[PBEsol] Y3LaCa3O9 (No. 146): shear modulus (Hill average) = 37.70 GPa, Young's modulus (Hill average) = 101.7 GPa, elastic constant C11 = 195.6 GPa, elastic constant C12 = 90.78 GPa, elastic constant C13 = 57.40 GPa
[PET-MAD-S 1.6 (machine-learned potential)] Y6Cd2AlIn3 (I4mm): shear modulus (Hill average) = 24.42 GPa, Young's modulus (Hill average) = 64.28 GPa, elastic constant C11 = 106.3 GPa, elastic constant C12 = 17.54 GPa, elastic constant C13 = 51.85 GPa, elastic constant C33 = 68.91 GPa
[SevenNet-0 (machine-learned potential)] Na4K2Rb2SeS3 (No. 107): shear modulus (Hill average) = 10.36 GPa, Young's modulus (Hill average) = 26.53 GPa, highest zone-centre vibration of the computed cell = 200.9 cm⁻¹, energy of mixing from RbKNa2Se2 and RbKNa2S2 in the P4mm structure = 3.492 meV/atom, Poisson's ratio (Hill average) = 0.281, longitudinal speed of sound in a polycrystal = 3.694 km/s
[PBEsol] GaRbH (No. 166): shear modulus (Hill average) = 11.35 GPa, Young's modulus (Hill average) = 27.72 GPa, elastic constant C11 = 44.90 GPa, elastic constant C12 = 10.98 GPa, elastic constant C13 = 7.11 GPa, elastic constant C33 = 20.64 GPa